Simulation summary

compound & case & functional & remark & result \\
\hline
m-HfO$_2$($\bar{1}$11) surface, modified from bare by replacing O with 2 Cl (0.8 nm⁻²) & recoil ejection of HfCl2 from the surface, HfCl$_2$ (bridging ligands included) given a 17.1 eV kick normal to and out of the surface, 5 Hf-O and 3 Cl-Hf bonds to the surface, Hf lying 1.77 Å below the top atom, 1.31 nm² lateral cell, 0 K, one MD run & r2SCAN molecular dynamics & may be off, as the trajectory didn't conserve energy well & gain in potential energy (at 167.02 fs) 11.35 eV; gain in potential energy (at 238.08 fs) 12.52 eV; gain in potential energy (at 337.06 fs) 13.27 eV; gain in potential energy (at 457.06 fs) 12.80 eV \\
α-quartz SiO$_2$(0001) with 9.7 geminal silanols per nm² after 6.3 OH per nm² were exchanged for Cl & one impact of a neutral 25 eV Ar atom, incident along the normal, aimed at a point 0.1 Å from the highest Si atom, on a line that passes 1.97 Å from Cl 2.7 Å above the top and 1.32 Å from H 1.7 Å above the top, slab at 0 K, at the moment of the greatest force on the projectile & r2SCAN molecular dynamics & the total energy wasn't well conserved; one trajectory, not a mean & kinetic energy of the projectile 6.22 eV \\
P21/c HfO$_2$ with 6.25% of the cations replaced by K, charge-balanced by O vacancies at 4.69% site concentration & σ = 0, single SQS configuration, Hf$_{30}$K$_2$O$_{61}$ & LDA & not checked against measurements & theoretical band gap (counting any defect levels) 3.62 eV \\
dangling bond on an N atom bonded to two Ga and one Al, near Si$_3$N$_4$/polar-Al$_{0.25}$Ga$_{0.75}$N interfaces & 1.1 Å from the Si$_3$N$_4$/N-face Al$_{0.25}$Ga$_{0.75}$N(000$\bar{1}$) interface (interface 2), on the Al$_{0.25}$Ga$_{0.75}$N side & HISS & one site in one model; the same calculation in HSE06 failed its lab check on Si and SiC & transition level above valence band of Al0.25Ga0.75N (0/-1) 2.05 eV \\